Ga4N2PAs [P3m1] by optB86b-vdW -> electronic DOS in a window of about ±0.4 eV centered on the Fermi energy 0.090 states/eV per atom
AgSe [F-43m], silver-site cadmium, 1 out of 16 by RPBE -> electronic DOS in a window of about ±0.4 eV centered on the Fermi energy 0.836 states/eV per atom